Simulation summary

crystal & space group & functional & density [g/cm³] & mean distance to the nearest neighbour [Å] & lattice constant a [Å] & lattice constant c [Å] & mean distance from the Li site to its 6 nearest neighbours [Å] \\
\hline
rhombohedral LiBiO3 & R-3 & DFT-PBE & 6.717 & 2.116 & 5.533 & 14.76 & 2.295 \\